When a ferroelectric Pca2_1 Hf$_{0.5}$Zr$_{0.5}$O$_{2}$(001) film sandwiched between W(110) electrodes under short-circuit conditions (8 cation planes thick, ordered alloy, bcc W strained to fit the film, abrupt single-domain model, polarization counted from cubic fluorite, with 1/2 F added for each outermost cation at its top interface, polarized away from the top interface, at the interface that the polarization points away from) is calculated with r²SCAN+rVV10 (remark: not checked against measurements), the surface density of contacts between the film's Hf and the electrode's W is 11.4 per nm², the closest Hf(film)···W(electrode) contact is 3.16 angstrom, the average Hf(film)–W(electrode) bond length is 3.61 angstrom, the surface density of contacts between the film's Zr and the electrode's W is 11.4 per nm², the closest Zr(film)···W(electrode) contact is 3.22 angstrom and the average Zr(film)–W(electrode) bond length is 3.57 angstrom.